Computed values

At the r2SCAN meta-GGA level, CuAu₄Sn (Pmmm, orthorhombic) shows a 5p-projected electron count per Sn site in the occupied bands of 2.6 and a mean energy of the filled tin 5p states measured from the Fermi level of -4.25 eV. According to r2SCAN meta-GGA, La₄In (I4/m, tetragonal) has a 5p-projected electron count per In site in the occupied bands of 2.1 and a mean energy of the filled indium 5p states measured from the Fermi level of -1.38 eV. At the r2SCAN+rVV10 level, La4Sb2N2S (C2/m) shows a 5d-projected electron count per La site in the occupied bands of 1.7, a mean energy of the filled lanthanum 5d states measured from the Fermi level of -2.86 eV, a 4f-projected electron count per La site in the occupied bands of 0.2, a mean energy of the filled lanthanum 4f states measured from the Fermi level of -2.07 eV, a 5s-projected electron count per Sb site in the occupied bands of 1.6 and a mean energy of the filled antimony 5s states measured from the Fermi level of -8.99 eV. According to r2SCAN+rVV10, Tl₃Sr₂CeSe₆ (C2/m, monoclinic) has a 6s-projected electron count per Tl site in the occupied bands of 1.8, a mean energy of the filled thallium 6s states measured from the Fermi level of -4.09 eV, a 6p-projected electron count per Tl site in the occupied bands of 1.0, a 5d-projected electron count per Ce site in the occupied bands of 2.2, a 4f-projected electron count per Ce site in the occupied bands of 1.0 and a mean energy of the filled cerium 4f states measured from the Fermi level of -0.76 eV. According to r2SCAN+rVV10, C₁₃H₂₀O₃ (P1̄, triclinic) has a 2p-projected electron count per C site in the occupied bands of 2.8, a carbon 2p band centre (filled states only, valence band top at zero) of -4.67 eV, a 1s-projected electron count per H site in the occupied bands of 0.7, a hydrogen 1s band centre (filled states only, valence band top at zero) of -4.76 eV, a 2p-projected electron count per O site in the occupied bands of 4.6 and an oxygen 2p band centre (filled states only, valence band top at zero) of -3.53 eV. At the r2SCAN meta-GGA level, ScTiIn₂ (P4/mmm, tetragonal) shows a 3d-projected electron count per Sc site in the occupied bands of 1.9, a mean energy of the filled scandium 3d states measured from the Fermi level of -1.66 eV, a 3d-projected electron count per Ti site in the occupied bands of 2.9, a mean energy of the filled titanium 3d states measured from the Fermi level of -1.38 eV, a 5s-projected electron count per In site in the occupied bands of 1.1 and a mean energy of the filled indium 5s states measured from the Fermi level of -6.11 eV. At the r2SCAN meta-GGA level, Hf₆NiTe₂ (P6̄2m, hexagonal) shows a 5d-projected electron count per Hf site in the occupied bands of 3.2, a mean energy of the filled hafnium 5d states measured from the Fermi level of -2.23 eV, a 3d-projected electron count per Ni site in the occupied bands of 8.7, a mean energy of the filled nickel 3d states measured from the Fermi level of -2.79 eV, a 5s-projected electron count per Te site in the occupied bands of 1.5 and a mean energy of the filled tellurium 5s states measured from the Fermi level of -13.65 eV. According to r2SCAN meta-GGA, La₅Zn₂Sn (I4/mcm, tetragonal) has a 5s-projected electron count per Sn site in the occupied bands of 1.4, a mean energy of the filled tin 5s states measured from the Fermi level of -6.98 eV, a 5p-projected electron count per Sn site in the occupied bands of 3.0 and a mean energy of the filled tin 5p states measured from the Fermi level of -1.65 eV. According to r2SCAN+rVV10, Cs2Hf(BO3)2 (R-3m) has a 2p-projected electron count per O site in the occupied bands of 5.0 and an oxygen 2p band centre (filled states only, valence band top at zero) of -2.88 eV. According to r2SCAN+rVV10, Cs₂HgAlBr₅ (I4mm, tetragonal) has a 5p-projected electron count per Cs site in the occupied bands of 6.0, a cesium 5p band centre (filled states only, valence band top at zero) of -6.92 eV, a 5d-projected electron count per Hg site in the occupied bands of 10, a mercury 5d band centre (filled states only, valence band top at zero) of -4.44 eV, a 3p-projected electron count per Al site in the occupied bands of 1.6 and a 4p-projected electron count per Br site in the occupied bands of 5.5. At the r2SCAN meta-GGA level, Zr4CrBi2 (I4/mcm) shows a 4d-projected electron count per Zr site in the occupied bands of 3.0, a mean energy of the filled zirconium 4d states measured from the Fermi level of -1.56 eV, a 3d-projected electron count per Cr site in the occupied bands of 5.0, a mean energy of the filled chromium 3d states measured from the Fermi level of -1.60 eV, a 6s-projected electron count per Bi site in the occupied bands of 1.7 and a mean energy of the filled bismuth 6s states measured from the Fermi level of -10.88 eV. At the r2SCAN+rVV10 level, Sr2CeThP4 (P2/m) shows a 3p-projected electron count per P site in the occupied bands of 4.2 and a phosphorus 3p band centre (filled states only, valence band top at zero) of -1.22 eV. At the r2SCAN+U level, CsMoO(P₂O₇) (P2₁/c, monoclinic) shows a 5p-projected electron count per Cs site in the occupied bands of 6.0, a cesium 5p band centre (filled states only, valence band top at zero) of -6.46 eV, a 4d-projected electron count per Mo site in the occupied bands of 3.5, a molybdenum 4d band centre (filled states only, valence band top at zero) of -4.48 eV, a 3p-projected electron count per P site in the occupied bands of 1.1 and a phosphorus 3p band centre (filled states only, valence band top at zero) of -6.15 eV. At the r2SCAN meta-GGA level, La₃BeVS₇ (P6₃, hexagonal) shows a 5d-projected electron count per La site in the occupied bands of 1.7, a 4f-projected electron count per La site in the occupied bands of 0.2, a lanthanum 4f band centre (filled states only, valence band top at zero) of -1.69 eV, a 3d-projected electron count per V site in the occupied bands of 3.7, a vanadium 3d band centre (filled states only, valence band top at zero) of -2.05 eV and a 3p-projected electron count per S site in the occupied bands of 4.7. According to r2SCAN meta-GGA, LaGaOS₂ (Pca2₁, orthorhombic) has a 5d-projected electron count per La site in the occupied bands of 1.3, a lanthanum 5d band centre (filled states only, valence band top at zero) of -2.30 eV, a 4f-projected electron count per La site in the occupied bands of 0.2, a lanthanum 4f band centre (filled states only, valence band top at zero) of -1.44 eV, a 4s-projected electron count per Ga site in the occupied bands of 1.0 and a gallium 4s band centre (filled states only, valence band top at zero) of -7.66 eV. At the r2SCAN meta-GGA level, LaMg₂Ag₂In₂ (R3̄m, rhombohedral) shows a 5d-projected electron count per La site in the occupied bands of 2.1, a mean energy of the filled lanthanum 5d states measured from the Fermi level of -1.69 eV, a 4f-projected electron count per La site in the occupied bands of 0.1, a mean energy of the filled lanthanum 4f states measured from the Fermi level of -0.98 eV, a 4d-projected electron count per Ag site in the occupied bands of 9.8 and a mean energy of the filled silver 4d states measured from the Fermi level of -5.10 eV.